DFT results

crystal & space group & functional & electronic permittivity & ionic permittivity & refractive index & birefringence & reflectance below the gap & electronic polarisability [Å³ per formula unit] \\
\hline
Na$_{3}$CrCl$_{6}$ & P$\bar{3}$1c & r2SCAN+U and HSE06 & 2.67 & 2.54 & 1.63 & 0.017 & 0.058 & 20.6 \\